First-principles data

a-Si3N4 (NH2 areal density = 4.3 nm⁻², NH areal density = 4.3 nm⁻²), etch step (*N)3Si(NH2) + HF(g) → (*N)2SiF(NH2) + *NH (HF breaking the Si-N back bond), reaction site: Si, initial bonds to N: 1.73, 1.73, 1.79 and 1.79 Å, bond broken: 1.79 Å, cell area: 1.16 nm² by transition-state theory on rev-vdW-DF2//r2SCAN+rVV10 (remark: r2SCAN+rVV10 missed its lab check on barriers; its edge-sharing tetrahedra may be unusually reactive; one patch of a glass that a learned potential made; one site of one small amorphous model; the surface is metastable, as it has a lower form) → log₁₀ of the barrier-crossing rate (s⁻¹ per free site) from the gas phase at 250 °C and 1 Torr 2.5, log₁₀ of the barrier-crossing rate (s⁻¹ per free site) from the gas phase at 600 °C and 1 Torr 2.3, log₁₀ of the surface reaction rate constant k (s⁻¹) from the adsorbed state at 25 °C 1.0, log₁₀ of the surface reaction rate constant k (s⁻¹) from the adsorbed state at 250 °C 5.5, log₁₀ of the surface reaction rate constant k (s⁻¹) from the adsorbed state at 600 °C 7.8
low-density a-InGaZnO4 (ρ = 5.24 g/cm³), O atom (bonded to 1 Ga and 2 Zn; 2.49 Å from the defect) at an O vacancy (charge 0; the missing O was bonded to 2 Ga and 1 Zn; nearest metals Ga at 1.7 Å, Ga at 1.8 Å, Zn at 1.9 Å, Zn at 2.9 Å and Zn at 3.6 Å) by HSE06 on r2SCAN geometries (remark: such values missed their lab check; a learned potential made the glass; the sign means little, as η is near 1) → electric quadrupole coupling constant C_Q of the O-17 nucleus -5.63 MHz
amorphous In2O3, O atom (bonded to 4 In; 2.21 Å from the defect) at interstitial H (charge -1; as a hydroxyl; nearest metals In at 2.6 Å, In at 2.7 Å, In at 2.7 Å, In at 2.8 Å and In at 2.9 Å) by r2SCAN meta-GGA (remark: not checked against measurements; a learned potential made the glass; it may ionize in a larger cell; metals trap two of the electrons, and in HSE06 such forms are almost never as stable as charge +1; without the cell's charged background, about 0.2 eV higher per unit of positive charge; with the core hole its sign may differ) → initial-state O 1s core-level shift (CLS) from the mean O binding energy in the defect-free film 0.00 eV, initial-state O 1s core-level binding energy shift relative to the same atom in the defect-free structure -0.49 eV
polar orthorhombic HfO2 (No. 29) with Sr on 6.25% of cation sites, filling adjacent cation planes perpendicular to the b axis one after another, and compensating vacancies on 3.12% of O sites, unstressed, Hf30Sr2O62 simulation cell, uniform polarization switching through a tetragonal intermediate structure by r2SCAN meta-GGA (remark: not checked against measurements; the tetragonal structure is no minimum here, so the path may pass by others) → polarization switching barrier 99.0 meV per formula unit, energy difference between the reversed and initial states at fixed dopant positions 45.4 meV per formula unit, spontaneous polarization P_s (half the switched charge along c) 42.3 μC/cm2